First-principles data

[transition-state theory on r2SCAN+rVV10] a-SiO2 surface, OH coverage 4.1 nm⁻², reaction O-H* + Si(OMe)4 → O-Si(OMe)3* + MeOH (first ligand exchange), periodic surface cell, 1.45 nm² (remark: this method missed its lab check on barriers; a higher saddle may lie on the way; one patch of a glass that a learned potential made): log10 of the rate coefficient in s⁻¹ for crossing the barrier out of the adsorbed state at 100 °C = -2.4, log10 of the rate coefficient in s⁻¹ for crossing the barrier out of the adsorbed state at 200 °C = 0.7, log10 of the rate coefficient in s⁻¹ for crossing the barrier out of the adsorbed state at 300 °C = 2.7, log10 of the rate coefficient in s⁻¹ for crossing the barrier out of the adsorbed state at 400 °C = 4.1
[transition-state theory on HSE06-D3(BJ)//r2SCAN+rVV10 with a CCSD(T) cluster correction] Si(110)-H surface, reaction H* + H* → H2(g) (recombinative desorption) at two bonded surface atoms (Ge-H and Ge-H), periodic surface cell, 1.25 nm² (remark: r2SCAN+rVV10 missed its lab check on barriers; a higher saddle may lie on the way; other bonds change too; the surface rearranged as it relaxed): base-10 logarithm of the barrier-crossing rate constant in s⁻¹ at 400 °C = -5.9, base-10 logarithm of the barrier-crossing rate constant in s⁻¹ at 600 °C = -1.4, base-10 logarithm of the barrier-crossing rate constant in s⁻¹ at 800 °C = 1.5, base-10 logarithm of the barrier-crossing rate constant in s⁻¹ at 1000 °C = 3.4
[transition-state theory on r2SCAN+rVV10] otherwise hydrogen-covered silicon (001)-(2×1) surface, reaction GeCl2(g) → GeCl2* (addition to dangling bonds; the Ge atom bridges the two sites) at the two atoms of one dimer (bare Si and bare Si), periodic surface cell, 2.36 nm² (remark: this method missed its lab check on barriers; a barrierless path may exist; a lower path may exist): log10 of the rate coefficient in s⁻¹ for crossing the barrier out of the adsorbed state at 400 °C = 3.1, log10 of the rate coefficient in s⁻¹ for crossing the barrier out of the adsorbed state at 600 °C = 5.3, log10 of the rate coefficient in s⁻¹ for crossing the barrier out of the adsorbed state at 800 °C = 6.7, log10 of the rate coefficient in s⁻¹ for crossing the barrier out of the adsorbed state at 1000 °C = 7.6